Zn-Al compound Zn₃Al₄ in C2/m
functional: DFT (r2SCAN)
interband ε2 (3 eV): 7.0
interband ε2 (5 eV): 1.4

cobalt rhodium palladium arsenide (CoRhPd₂As₂) in P4̄m2
functional: DFT (r2SCAN)
interband ε2 (0.5 eV): 24
interband ε2 (0.75 eV): 28
interband ε2 (1 eV): 32
interband ε2 (1.25 eV): 32
interband ε2 (1.5 eV): 36
interband ε2 (2 eV): 21

Ir5BeGa4 in P4/mmm
functional: DFT (r2SCAN)
interband ε2 (3 eV): 14
interband ε2 (5 eV): 8.2

Y-Pd-Au compound Y₄PdAu₃ in Pmm2
functional: DFT (r2SCAN)
interband ε2 (3 eV): 5.7
interband ε2 (5 eV): 6.2

erbium copper germanide (ErCu₂Ge₂) in I4/mmm
functional: DFT (r2SCAN)
interband ε2 (0.5 eV): 24
interband ε2 (0.75 eV): 28
interband ε2 (1 eV): 30
interband ε2 (1.25 eV): 27
interband ε2 (1.5 eV): 27
interband ε2 (2 eV): 15

La-In-Ga compound La₄InGa₃ in R3̄m
functional: DFT (r2SCAN)
interband ε2 (0.5 eV): 11
interband ε2 (0.75 eV): 28
interband ε2 (1 eV): 51
interband ε2 (1.25 eV): 48
interband ε2 (1.5 eV): 40
interband ε2 (2 eV): 25

Zr-Ta-Ru compound ZrTaRu₂ in Fm3̄m
functional: DFT (r2SCAN)
interband ε2 (0.5 eV): 71
interband ε2 (0.75 eV): 32
interband ε2 (1 eV): 18
interband ε2 (1.25 eV): 17
interband ε2 (1.5 eV): 16
interband ε2 (2 eV): 19

Rb(O₂)₂ in Cmce
functional: DFT (r2SCAN)
interband ε2 (3 eV): 0.00
interband ε2 (5 eV): 0.01

vanadium molybdenum oxide (V₂MoO₆) in P4₂/mnm
functional: r²SCAN+U
interband ε2 (0.5 eV): 6.7
interband ε2 (0.75 eV): 5.7
interband ε2 (1 eV): 4.3
interband ε2 (1.25 eV): 4.1
interband ε2 (1.5 eV): 4.1
interband ε2 (2 eV): 1.9

Fe-Ni compound Fe₂Ni₃ in C2/m
functional: DFT (r2SCAN)
interband ε2 (0.5 eV): 42
interband ε2 (0.75 eV): 29
interband ε2 (1 eV): 29
interband ε2 (1.25 eV): 23
interband ε2 (1.5 eV): 28
interband ε2 (2 eV): 28

Ba-Au-Zn compound BaAu₂Zn₂ in I4/mmm
functional: DFT (r2SCAN)
interband ε2 (0.5 eV): 39
interband ε2 (0.75 eV): 28
interband ε2 (1 eV): 29
interband ε2 (1.25 eV): 26
interband ε2 (1.5 eV): 24
interband ε2 (2 eV): 21

barium zinc aluminum silicide (Ba₂ZnAl₄Si₃) in P4̄m2
functional: DFT (r2SCAN)
interband ε2 (3 eV): 18
interband ε2 (5 eV): 6.0

Mg-Ga-Al compound Mg₄GaAl in Amm2
functional: DFT (r2SCAN)
interband ε2 (3 eV): 5.8
interband ε2 (5 eV): 1.1

zirconium platinum nitride (Zr₂PtN) in Cmcm
functional: DFT (r2SCAN)
interband ε2 (0.5 eV): 60
interband ε2 (0.75 eV): 35
interband ε2 (1 eV): 22
interband ε2 (1.25 eV): 22
interband ε2 (1.5 eV): 21
interband ε2 (2 eV): 18

strontium nickel platinum germanide (Sr₂NiPt₃Ge₄) in P4̄m2
functional: DFT (r2SCAN)
interband ε2 (0.5 eV): 53
interband ε2 (0.75 eV): 53
interband ε2 (1 eV): 39
interband ε2 (1.25 eV): 24
interband ε2 (1.5 eV): 23
interband ε2 (2 eV): 11

Ti5TaSn2 in P-4m2
functional: DFT (r2SCAN)
interband ε2 (0.5 eV): 57
interband ε2 (0.75 eV): 45
interband ε2 (1 eV): 40
interband ε2 (1.25 eV): 32
interband ε2 (1.5 eV): 30
interband ε2 (2 eV): 22

Sc-Mg-In compound ScMg₂In in Amm2
functional: DFT (r2SCAN)
interband ε2 (3 eV): 14
interband ε2 (5 eV): 5.5

Sc-Ru-Rh-Al compound ScRuRhAl in Pmmm
functional: DFT (r2SCAN)
interband ε2 (3 eV): 12
interband ε2 (5 eV): 12

La-Mg-Cd compound LaMgCd₂ in Fm3̄m
functional: DFT (r2SCAN)
interband ε2 (3 eV): 10
interband ε2 (5 eV): 5.3

Y-Ni-Cu-Sn compound YNiCuSn in F4̄3m
functional: DFT (r2SCAN)
interband ε2 (3 eV): 11
interband ε2 (5 eV): 11

Mn-Fe compound MnFe₃ in I4/mmm
functional: DFT (r2SCAN)
interband ε2 (3 eV): 15
interband ε2 (5 eV): 6.2

ScAg6Zn8 in R-3
functional: DFT (r2SCAN)
interband ε2 (0.5 eV): 106
interband ε2 (0.75 eV): 72
interband ε2 (1 eV): 70
interband ε2 (1.25 eV): 51
interband ε2 (1.5 eV): 33
interband ε2 (2 eV): 20

Co-Al compound CoAl₁₂ in Im3̄
functional: DFT (r2SCAN)
interband ε2 (0.5 eV): 138
interband ε2 (0.75 eV): 80
interband ε2 (1 eV): 71
interband ε2 (1.25 eV): 74
interband ε2 (1.5 eV): 79
interband ε2 (2 eV): 41

Mn-Rh-Cu-Zn compound MnRhCuZn in I4̄m2
functional: DFT (r2SCAN)
interband ε2 (3 eV): 15
interband ε2 (5 eV): 6.5